Computed values

Task: estimate the r2SCAN molecular dynamics result for the S PKA in WS2 (2H structure, 3-fold W coordination, 150 atoms per simulation cell, 0 K, r2SCAN+rVV10 lattice, initial velocity ≈3° from [000-1] and 128° from one of the atom's outgoing bond vectors, along a line missing the W 4.7 Å ahead by 0.2 Å).
Answer: farthest excursion of the struck atom (after a recoil of 6.91 eV) 1.53 Å, farthest excursion of the struck atom (after a recoil of 8.29 eV) 1.83 Å, farthest excursion of the struck atom (after a recoil of 9.09 eV) 2.37 Å and farthest excursion of the struck atom (after a recoil of 9.95 eV) 2.39 Å